{"formula": "Ca6S5Te", "sg": "#12", "xc": "r2SCAN", "hole mass (harmonic mean over directions) [m_e]": 0.536}
{"formula": "BaSb2As2O11", "sg": "R-3m", "xc": "r²SCAN+D3(BJ)", "hole mass (harmonic mean over directions) [m_e]": 2.161}
{"formula": "NbTlO4", "sg": "#13", "xc": "AM05", "remark": "doubtful", "hole mass (harmonic mean over directions) [m_e]": 1.224}
{"formula": "Ag3CoC6As6", "sg": "#162", "xc": "LDA", "remark": "doubtful: it relaxed to a cell whose proportions differ from the given one's by over 8%", "hole mass (harmonic mean over directions) [m_e]": 1.284, "elastic constant C11 [GPa]": -25.38, "elastic constant C12 [GPa]": 67.38, "elastic constant C13 [GPa]": 25.27, "elastic constant C33 [GPa]": 62.18}
{"formula": "ordered ZnSn0.5Si0.5O3", "sg": "#146", "xc": "rev-vdW-DF2", "remark": "doubtful", "hole mass (harmonic mean over directions) [m_e]": 2.181}
{"formula": "GaCd2AgTe4", "sg": "#31", "xc": "SG4", "hole mass (harmonic mean over directions) [m_e]": 0.165}
{"formula": "ordered In0.75Ga0.25Te0.25S0.75", "sg": "#6", "xc": "r2SCAN", "hole mass (harmonic mean over directions) [m_e]": 1.806}
{"formula": "Ba2MgAl2O6", "sg": "R-3m", "xc": "r²SCAN+D4", "hole mass (harmonic mean over directions) [m_e]": 1.224, "highest zone-centre vibration of the computed cell [cm⁻¹]": 919.2}
{"formula": "Na4BaP2", "sg": "R-3m", "xc": "PBEsol", "hole mass (harmonic mean over directions) [m_e]": 0.714, "shear modulus (Hill average) [GPa]": 19.13, "Young's modulus (Hill average) [GPa]": 47.60, "elastic constant C11 [GPa]": 64.80, "elastic constant C12 [GPa]": 22.91}
{"formula": "TaScN2O", "sg": "#26", "xc": "PBEsol", "hole mass (harmonic mean over directions) [m_e]": 0.660}
{"formula": "WYN3", "sg": "#6", "xc": "rev-vdW-DF2", "hole mass (harmonic mean over directions) [m_e]": 0.453}
{"formula": "Ta2AlLuO8", "sg": "#10", "xc": "r²SCAN+rVV10", "hole mass (harmonic mean over directions) [m_e]": 2.420}
{"formula": "ordered Mg0.5Cd0.5Se0.25Te0.75", "sg": "#42", "xc": "PBEsol", "hole mass (harmonic mean over directions) [m_e]": 0.302, "shear modulus (Hill average) [GPa]": 13.26, "Young's modulus (Hill average) [GPa]": 35.92, "Poisson's ratio (Hill average)": 0.355, "longitudinal speed of sound in a polycrystal [km/s]": 3.514}
{"formula": "Ca3SnS4", "sg": "P4/mmm", "xc": "TASK", "hole mass (harmonic mean over directions) [m_e]": 0.121}
{"formula": "Hg3S2Se", "sg": "#15", "xc": "PBEsol", "remark": "doubtful", "hole mass (harmonic mean over directions) [m_e]": 0.667}
{"formula": "Mg3Cd2ZnTe6", "sg": "P-4m2", "xc": "rev-vdW-DF2", "hole mass (harmonic mean over directions) [m_e]": 0.222}
{"formula": "FrRuF6", "sg": "R-3m", "xc": "PBEsol", "remark": "doubtful", "hole mass (harmonic mean over directions) [m_e]": 8.938}
{"formula": "AgLaBaS3", "sg": "#63", "xc": "PBEsol", "hole mass (harmonic mean over directions) [m_e]": 0.574, "shear modulus (Hill average) [GPa]": 14.34, "Young's modulus (Hill average) [GPa]": 39.25, "Poisson's ratio (Hill average)": 0.369, "longitudinal speed of sound in a polycrystal [km/s]": 3.612}
{"formula": "NaKCs2OAt2", "sg": "#71", "xc": "AM05", "remark": "doubtful", "hole mass (harmonic mean over directions) [m_e]": 2.503}
{"formula": "Sn6SiO8", "sg": "#216", "xc": "LDA", "remark": "doubtful", "hole mass (harmonic mean over directions) [m_e]": 0.630}
{"formula": "Ag3Cs3Sb2", "sg": "#166", "xc": "r2SCAN", "hole mass (harmonic mean over directions) [m_e]": 0.752}
{"formula": "Sr4Y3Sc5O16", "sg": "Pm", "xc": "HSE12s", "hole mass (harmonic mean over directions) [m_e]": 2.030, "energy of mixing from SrY2O4 and SrSc2O4 in the Pnma structure [meV/atom]": 19.52}
{"formula": "AgLi2AsS4", "sg": "#121", "xc": "LDA", "hole mass (harmonic mean over directions) [m_e]": 1.313}
{"formula": "Zn2Cd2Mg2TeSe5", "sg": "#6", "xc": "PBEsol", "hole mass (harmonic mean over directions) [m_e]": 0.351, "shear modulus (Hill average) [GPa]": 16.43, "Young's modulus (Hill average) [GPa]": 44.46, "highest zone-centre vibration of the computed cell [cm⁻¹]": 304.7, "energy of mixing from MgCdZnTe3 and MgCdZnSe3 in the R3m structure [meV/atom]": 31.44, "Poisson's ratio (Hill average)": 0.353}